ordered Hf₀.₅Zr₀.₅O₂ (P1̄, no. 2), W_Hf center, alloy with an ordered atomic arrangement | DD-RSH-CAM | shortest W–O bond length, q = -3: 2.05 Å | displacement of W from the lattice site in charge state -3: 0.60 Å | shortest W–O bond length, q = -4: 2.07 Å | displacement of W from the lattice site in charge state -4: 0.67 Å
cubic Sc₂O₃, Wᵢ center | DFT (r2SCAN) | shortest W–O bond length, q = +6: 1.89 Å | shortest W–O bond length, q = +5: 1.94 Å | shortest W–O bond length, q = +4: 1.99 Å | shortest W–O bond length, q = +3: 2.08 Å | shortest W–O bond length, q = +1: 2.16 Å | shortest W–O bond length, q = 0: 2.19 Å